Q: What does HSE06-D3(BJ)//r²SCAN+rVV10 give for bis(dimethylamino)dimethylsilane adsorbed on amorphous WO3 with 4.1 OH per nm² (a model of tungsten's native oxide) (1.46 nm² cell) (remark: not checked against measurements; one patch of a glass that a learned potential made)?
A: The adsorption energy for molecular (undissociated) adsorption, negative if favorable is -0.99 eV.

Q: What does RPBE//rev-vdW-DF2 give for the elementary step NiI2* + * → NiI* + I* on NiSi2(111) with Si termination?
A: The forward barrier Ea,fwd, referenced to the adsorbed reactant is 0.19 eV.

Task: estimate the PBE0-D3(BJ)//ωB97X-D3(BJ) result for dissociative electron attachment to gas-phase GeFCl2 yielding GeFCl⁻ + Cl (remark: not checked against measurements).
Answer: 0 K thermochemical limit for the reaction 0.73 eV

Task: estimate the ωB97X-D3(BJ) result for gaseous PCl2(NCO) (name: dichloro(isocyanato)phosphine).
Answer: Hirshfeld charge of the phosphorus atom 0.28 e, Hirshfeld net atomic charge on each chlorine -0.08 e and Hirshfeld charge on the isocyanato ligand -0.12 e

Q: What does PBEsol at r²SCAN's lattice give for Si on Ga's site next to a vacancy of O in InGaZnO4 in P2/m (Ga and Zn ordered in rows, charge +1, C1 but nearly Cs symmetry, local vibrational mode: the 3rd highest of 4) (remark: its lab check passed, but had no case like this)?
A: The vibrational frequency in the harmonic approximation is 840 cm⁻¹.

Q: What does one-shot HSE06 on r²SCAN+rVV10 orbitals and geometries give for a free-standing (112) film of 8 cation layers cut from tetragonal (P42/nmc) HfO2 (indexed on a 3.6 × 3.6 × 5.2 Å cell, with 1 × (O replaced by 2 Cl) on each face per 36 Å² cell) (remark: not checked against measurements)?
A: The energy of the parent bulk crystal relative to the bulk monoclinic (P21/c) phase is 155.5 meV per cation.

Task: estimate the rev-vdW-DF2//r²SCAN+rVV10 result for the reaction Ru(EtCp)2 → C14H17Ru* + H* (by C-H scission; Ru(EtCp)2 = bis(ethylcyclopentadienyl)ruthenium) at a full inhibitor layer of butanoic acid (bound by nPrCOOH → C4H7O2* + ½ H2; 6.3 per nm²), less one molecule per cell, on clean Ru(0001) surface (1.57 nm² cell) (remark: not checked against measurements; an unconfirmed saddle; the inhibitors move aside, over an unknown barrier).
Answer: ETS − E(separated reactants) 2.07 eV, ΔE‡ (from the adsorbed state) 2.50 eV and ΔETS = ETS(with inhibitor) − ETS(without inhibitor), best site on each surface 3.90 eV

Q: What does RPBE//r²SCAN+rVV10 give for the removal of one surface atom as Ni(g) on S/Ni(100) with 4.2 S atoms nm⁻² adsorbed on the originally clean surface (0.96 nm² cell) (remark: not checked against measurements; an upper bound; its electronic state is in doubt)?
A: The minimum removal energy over the sites sampled, any ligands coming from the surface is 4.96 eV.

Task: estimate the optB88-vdW//rev-vdW-DF2 result for the reaction Ti(CH3)* + H* → Ti* + CH4* on Si-terminated C49-TiSi2(021) (axes a < c < b) (remark: the same calculation in rev-vdW-DF2 missed its lab check; the saddle is only one stage's, and another may be higher; DFT didn't follow the whole path).
Answer: activation energy relative to the separately adsorbed reactants 0.93 eV

Task: estimate the r²SCAN result for a free-standing 0.61 nm diameter [001] nanowire of Al3Ti in I4/mmm (D022 structure, 16 atoms per repeat, as Al12Ti4) (remark: partly reconstructed from the ideal cut; magnetic here, unlike the bulk, perhaps spuriously).
Answer: N(EF) 0.178 states/(eV atom)

Task: estimate the LAK on r²SCAN geometries result for an In atom (bonded to 6 O; 2.45 Å from the defect) at interstitial H (charge -1; as a hydroxyl; nearest metals Ga at 2.4 Å, In at 2.4 Å, Zn at 2.5 Å, Zn at 2.7 Å and In at 3.1 Å) in a-In–Ga–Zn–O with cation ratio In:Ga:Zn = 2:2:1 (remark: such values missed their lab check, which had only other elements; a learned potential made the glass; metals trap two of the electrons, and in HSE06 such forms are almost never as stable as charge +1; includes a lasting rearrangement of the glass).
Answer: ¹¹⁵In C_Q 196 MHz

Q: What does a collision-limit estimate on ωB97M(2)//PBE0-D3(BJ) give for the gas-phase reaction TiBr2 → TiBr + Br (remark: not checked against measurements)?
A: The log10 k∞ (s⁻¹), upper bound, 200 °C is -31.5, the log10 k∞ (s⁻¹), upper bound, 300 °C is -23.1 and the log10 k∞ (s⁻¹), upper bound, 400 °C is -17.3.

Q: What does ωB97X-D3(BJ) give for the product complex of the gas-phase silylation ScCp3 + SiH4 → Sc(SiH3)Cp2 + CpH (singlet)?
A: The hydrogen–carbon distance for the bond that the reaction forms is 1.10 Å and the Mayer bond order for the hydrogen–carbon bond established in the course of the reaction is 0.90.

Q: What does HSE06 at r²SCAN's lattice give for C on Si's site next to Sc on Si's site in 4H-SiC in P63mc (4H polytype, charge 0, Cs symmetry)?
A: The shortest C–C bond length at the defect is 1.412 Å.

Q: What does transition-state theory on r²SCAN+rVV10 give for the etch step HF(g) → F (on 1 Ga) + H (on 1 As) (HF splitting its H-F bond, starting over Ga and As) on adsorbate-free GaAs(110) (1.35 nm² cell) (remark: not checked against measurements)?
A: The log10 of the elementary-step rate per free surface site in s⁻¹ from the gas at p = 1 Torr and T = 600 °C is 4.7, the base-10 logarithm of the first-order rate constant in s⁻¹ for reaction of the adsorbed reactant at 25 °C is 8.8, the base-10 logarithm of the first-order rate constant in s⁻¹ for reaction of the adsorbed reactant at 250 °C is 10.3 and the base-10 logarithm of the first-order rate constant in s⁻¹ for reaction of the adsorbed reactant at 600 °C is 11.1.

Task: estimate the rev-vdW-DF2 result for O in place of one Ir atom 0.8 Å below the Si-terminated IrSi(011) surface (axes b < a < c, O relaxes off the site) (remark: this method missed its lab check on pure metals).
Answer: O-for-Ir substitutional energy with μ(O) = E(H2O, gas) − E(H2, gas) and μ(Ir) = E(solid Ir) per atom 0.76 eV and impurity segregation energy, E(this site) − E(same site type 3.5 Å deep) -1.03 eV